DFT results

* dried a-SiO2 slab with a free OH coverage of 1.4 nm⁻² and strained Si exposed at the surface, Si atom (in C6H15O3Si; bonded to 3 O, and to O of the surface) of reacted Si(OEt)4 (split into C6H15O3Si (on O) and C2H5O (on Si)), coverage 0.69 × 10¹⁴ cm⁻²: r2SCAN ΔSCF on r2SCAN+rVV10 geometries (remark: its lab check passed, but had no case like this; one small patch, and a learned potential made the glass; the surface is metastable, as it has a lower form; other products may be lower) core-level Si 2p3/2 binding energy (from the vacuum level of the adsorbate-free surface, calibrated to one measured line) 108.24 eV, core-level Si 2p3/2 binding-energy shift (relative to the substrate's own line) -0.57 eV, initial-state part of the Si 2p3/2 shift (relative to the substrate's own line) -0.56 eV, final-state (screening) part of the Si 2p3/2 shift (relative to the substrate's own line) -0.01 eV
* bare Si(100) p(2×2) surface with tilted dimers, surface Si atom (bonded to 3 Si, and to Co of the adsorbate; 0.3 Å below the adsorbate-free surface's top heavy atom) beside intact adsorbed Co(CO)3(NO), coverage 0.85 × 10¹⁴ cm⁻²: PBEsol ΔSCF on r2SCAN+rVV10 geometries (remark: its lab check passed, but had no case like this) core-level Si 2p3/2 binding energy (from the vacuum level of the adsorbate-free surface, calibrated to one measured line) 104.20 eV, core-level Si 2p3/2 binding-energy shift (relative to the substrate's own line) -0.14 eV
* bare NiSi(010), in the setting Pnma, whose b is the shortest axis, surface Si atom (bonded to 4 Ni and Si, and to O of the adsorbate; 0.1 Å below the adsorbate-free surface's top heavy atom; one of 2 alike) beside intact adsorbed acetylacetone (enol), coverage 0.89 per nm²: RPBE ΔSCF on r2SCAN+rVV10 geometries (remark: its lab check passed, but had no case like this; the thin slab distorts; the surface is metastable, as it has a lower form) core-level Si 2p3/2 binding energy (from the Fermi level, calibrated to one measured line) 100.07 eV, core-level Si 2p3/2 binding-energy shift (relative to the substrate's own line) 0.39 eV